silylated SiO2 (α-cristobalite, (101) face) with 2.4 –OSi(CH₃)₃ and 2.4 residual OH per nm², surface Si atom (bonded to O and 2 C, and to F of the adsorbate; 1.4 Å below the adsorbate-free surface's top heavy atom; one of 2 alike) beside reacted ClF3 (split into CH3Cl (with CH3 from the slab, with no bond to the surface), CH3F (with CH3 from the slab, with no bond to the surface) and 2 × F (on Si)), coverage 0.61 per nm² by r²SCAN ΔSCF on r²SCAN+rVV10 geometries (remark: its lab check passed, but had no case like this; one of several forms of this termination; other products may be lower) => EB(Si 2p3/2) (adsorbate-free surface E_vac = 0, calibrated to one experimental line) 106.86 eV, Si 2p3/2 binding energy shift relative to the substrate peak -0.98 eV, Si 2p3/2 BE shift from the substrate line (initial-state part only) -0.99 eV, Si 2p3/2 final-state shift vs. the substrate line 0.01 eV
*CH2OH → *CHOH + *H on the Al/Ni-terminated NiAl(110) facet by rev-vdW-DF2 (remark: this method missed its lab check) => activation barrier relative to the adsorbed reactant 0.77 eV
β-Si3N4 [P63/m], C on Si's site next to a vacancy of Si, charge 0, spin 1, about C1 symmetry, nucleus: N with 2 Si at 1.70 to 1.72 Å, with the most spin by HSE06 (remark: the ground state is unsure) => nitrogen-14 hyperfine interaction tensor eigenvalue closest to zero 2.74 MHz, ¹⁴N A-tensor eigenvalue of intermediate magnitude 3.73 MHz, largest-magnitude principal value of the ¹⁴N hyperfine tensor 56.7 MHz, part of the ¹⁴N hyperfine constant a_iso due to core-electron spin polarization -17.9 MHz
SnO2 (P42/mnm) with Cl on 1.56% of the O sites (8.6×10²⁰ cm⁻³), periodic array of neutral dopants, at the undoped r2SCAN lattice, site symmetry mm2, no spin-orbit coupling by r²SCAN (remark: the same calculation in HSE06 missed its lab check; another form is close in energy, and other methods may prefer it) => EF − EV 2.890 eV, absorption-edge blueshift 1.267 eV, electron optical mass 0.382 m0, unscreened Drude plasma energy 1.76 eV
missing C atom near the interface of SiO2 on the polar faces of 4H-SiC, 1.3 Å into the 4H-SiC from interface 1, the Si face, (0001), of 4H-SiC against SiO2, at a site bonded to 4 Si, Fermi level at the VBM of 4H-SiC, against graphite by HISS (remark: one site in one model; the defect moves or rebonds away from this site; not checked against measurements) => ΔHf (q = +2) 1.24 eV, ΔHf (q = +1) 3.01 eV
HF/h-BN (single molecule, free-standing monolayer, vacancy of one N and its three neighbours, 6 rim atoms replaced by O), at the transition state for passing through by r²SCAN+rVV10 => wavenumber of the guest's highest vibration in the harmonic approximation (sheet immobilised) 3843 cm^-1, guest harmonic frequency ω (mode 2 in descending order, sheet held rigid) 676 cm^-1, 3rd highest guest harmonic frequency in the rigid-membrane approximation 353 cm^-1, 4th largest harmonic eigenfrequency of the guest with the host lattice fixed 274 cm^-1, 5th largest harmonic eigenfrequency of the guest with the host lattice fixed 216 cm^-1, imaginary frequency along the reaction coordinate with the sheet fixed 114 cm^-1
monoclinic HfO2(001) sandwiched between TaC(001) electrodes, model's 2 Ta atoms bonded to five C in the electrode in a stack by PBEsol on r²SCAN geometries (remark: atoms' shifts narrowly missed their lab check; one small model of the interface) => average initial-state Ta 4f chemical shift from the mean binding energy in the electrode interior -0.18 eV, lower end of the range of initial-state Ta 4f XPS shifts relative to the mean line within the electrode -0.21 eV, Ta 4f ΔBE (initial state, max) vs. the electrode-interior average -0.16 eV
ordered Sc0.125Al0.875N [Cm], Cr replacing Sc, an ordered alloy by r²SCAN with HSE06 band edges (remark: less sure for a partly filled d or f shell; an unsure finite-size correction; the carriers may be the host's own; a charge may not be stable; the host's gap may be too narrow; this method missed its lab check) => (3+/2+) thermodynamic transition level above the valence band edge 0.44 eV, (3+/2+) thermodynamic transition level below the conduction band edge 4.91 eV
gaseous C2F6⁻, doublet, much stretched, anion of: hexafluoroethane by ωB97X-D3(BJ) (remark: the ion is at best metastable) => shortest C–F distance 1.344 Å, C–C interatomic distance 1.506 Å
an O vacancy near the interface of amorphous HfO2 on monolayer WSe2, 2.0 Å into the amorphous HfO2 from interface 1, total charge 0, reaction: the O vacancy + H2 → 2 H on its cations by HISS (remark: one path at one site in one model; the H2 is bound to the site; not checked against measurements) => final-state energy relative to the isolated neutral site and gas-phase H2 -1.94 eV
a-InGaZnO4 cooled at a rate of 3 × 10¹² K/s, O atom (bonded to 2 In, 1 Ga and 1 Zn; 2.44 Å from the defect) at interstitial H (charge -1; as H on metal; nearest metals Zn at 1.6 Å, Zn at 1.7 Å, Ga at 2.7 Å, In at 2.9 Å and In at 3.3 Å) by LAK on r²SCAN geometries (remark: such values missed their lab check; a learned potential made the glass; usually not the lowest form at this charge; the sign means little, as η is near 1) => oxygen-17 quadrupolar coupling C_Q -2.50 MHz
gaseous TeCl(SH) by PBE0-D3(BJ) => r(Te-Cl) between the central atom and the ligand 2.346 Å, r(Te-S) between the central atom and the ligand 2.345 Å, IAO charge on the central Te 0.44 e, central-atom Te charge from Bader charge analysis 0.72 e
monoclinic hafnium oxide [P2_1/c], F-In pair (F_O–In_Hf), charge 0, on the O site with 3 Hf at 2.04 to 2.14 Å by r²SCAN (remark: such values missed their lab check) => ΔEB(O 1s) w.r.t. perfect bulk (initial-state approx., 1 atom, 4.8 Å from defect center) 0.24 eV
reaction W((CH3)3CN)* + O* → W(CH3C(CH2)(CH3)N)* + OH* on W(110) by rev-vdW-DF2 (remark: the barrier may be far too high, as the path may not begin at the reactant's lowest pose) => transition-state C–H bond length for the bond being broken 1.51 Å, H-O bond length in the transition state (forming bond) 1.19 Å, magnitude of the TS imaginary frequency with the slab atoms held fixed 1174 cm^-1, net charge on the adsorbate at the saddle point (Bader partitioning) -1.73 e, zero-point energy correction to the forward activation energy -0.15 eV
In-Ga-Zn oxide (amorphous, 1:3:2 metal atomic ratio), Ga atom (bonded to 5 O; 3.84 Å from the defect) at an O vacancy holding one H (charge +1; as H on metal; the missing O was bonded to 1 Ga and 3 Zn; nearest metals Ga at 1.7 Å, Zn at 2.1 Å, Zn at 2.1 Å, Zn at 2.3 Å and Ga at 3.0 Å) by LAK on r²SCAN geometries (remark: such values missed their lab check; a learned potential made the glass) => ⁷¹Ga quadrupole coupling C_Q (eQV_zz/h) -19.3 MHz
hydroxylated α-Al2O3(0001), with 15.3 bridging OH per nm², C atom (in C12H27HfO3; bonded to 3 H and C; one of 9 alike) of the adsorbed product of the step O-H* + Hf(OtBu)4 → O-Hf(OtBu)3* + tBuOH, coverage 0.73 per nm² by r²SCAN ΔSCF on r²SCAN+rVV10 geometries (remark: not checked against measurements; the product may have lower forms) => core-level C 1s binding-energy shift (relative to C bonded to 3 H and C in gaseous Hf(OtBu)4) -1.33 eV, initial-state part of the C 1s shift (relative to C bonded to 3 H and C in gaseous Hf(OtBu)4) -0.52 eV, final-state (screening) part of the C 1s shift (relative to C bonded to 3 H and C in gaseous Hf(OtBu)4) -0.81 eV
Si(110) surface with all other surface sites capped by H, reaction GeCl2(g) → GeCl2* (addition to dangling bonds; the Ge atom bridges the two sites) at two bonded surface atoms (bare Si and bare Si), 1.25 nm² cell by HSE06-D3(BJ)//r²SCAN+rVV10 (remark: not checked against measurements) => energy of reaction, from isolated reactants to product -1.57 eV
amorphous In-Ga oxide (In:Ga = 1:5), Ga atom (neighbours O at 1.85, 1.86, 1.87 and 1.88 Å; nearest metal Ga at 2.73 Å; 3.91 Å from the defect) at an O vacancy (charge +1; the missing O was bonded to 1 In and 2 Ga; nearest metals Ga at 1.5 Å, Ga at 2.5 Å, In at 2.6 Å, In at 3.4 Å and Ga at 3.6 Å) by r²SCAN (remark: a learned potential made the glass; this form is never the stable one in HSE06) => s-projected atomic spin population (PAW sphere) 0.006 electrons, p-projected spin density integrated over the atomic PAW sphere 0.004 electrons, atomic d spin population ρd within the PAW radius 0.001 electrons
isolated Cl atom on free-standing pristine single-layer 1H-WS2, at the transition state for passing through by r²SCAN+rVV10 => distance from the centre plane of the sheet 0.00 Å, Bader net charge Q_Cl -0.57 e, magnetic moment in the PAW sphere of Cl 0.02 μB, minimum interatomic distance d_min between guest chlorine and the sheet's tungsten 2.19 Å, maximum atomic displacement Δr_max within the membrane 0.36 Å, ΔE_def of the membrane 4.92 eV
wurtzite aluminum nitride, Sb replacing N, in its lowest form at each charge by DD-r²SCAN (remark: not checked against measurements) => V_rel (q = 0) 24.0 Å3, rate of change of formation energy with (001) in-plane biaxial tensile strain at charge 0 -512 meV/%, ∂E_form/∂ε for [100] uniaxial loading with free lateral relaxation, tensile strain positive, charge 0 -182 meV/%
clean, distorted cubic TaN(100) surface, C atom (bonded to 3 H and Al, and to Ta of the surface; one of 2 alike) of intact adsorbed AlMe3, coverage 0.65 per nm² by PBEsol ΔSCF on r²SCAN+rVV10 geometries (remark: not checked against measurements; the thin slab distorts; the surface is metastable, as it has a lower form; the slab is probably too thin, so it may be 0.4 eV off) => shift in C 1s binding energy from that of C bonded to 3 H and Al in gaseous trimethylaluminum (TMA), after adding the surface's pre-adsorption work function -1.41 eV
L10 TiGa, (111) top surface, current in that plane and perpendicular to [1-10], single crystal with fully diffuse surfaces by r²SCAN + a Boltzmann size-effect model (remark: not checked against measurements; its bulk resistivity comes from a calculation that missed its lab check) => 295 K resistivity of a 5 nm-thick film 36.6 μΩ-cm, 295 K resistivity of a 10 nm-thick film 29.4 μΩ-cm, 295 K resistivity of a 20 nm-thick film 25.6 μΩ-cm
HfZrO4 [Pc], Ga on Hf's site, polar orthorhombic phase, Hf and Zr in alternate (001) planes, charge -2, spin 1/2, about C1 symmetry, nucleus: O with 1 Ga at 1.99 Å and 2 Zr at 2.01 to 2.13 Å, 1.99 Å from the atom with the most spin by r²SCAN on HSE06 geometries (remark: this charge is never the stable one) => eQV_zz/h at the ¹⁷O nucleus -2.56 MHz, Voronoi atomic spin population ρ 0.032 electrons
gaseous Cu(OH)(dmap), name: (1-dimethylamino-2-propoxo)(hydroxo)copper by B2GP-PLYP-D3(BJ)//ωB97X-D3(BJ) (remark: not checked against measurements; the double hybrid and the other functionals disagree) => electron affinity at the fixed neutral geometry 1.63 eV, AEA (anion rearranges) 2.38 eV, anion vertical detachment energy (after anion rearrangement) 3.84 eV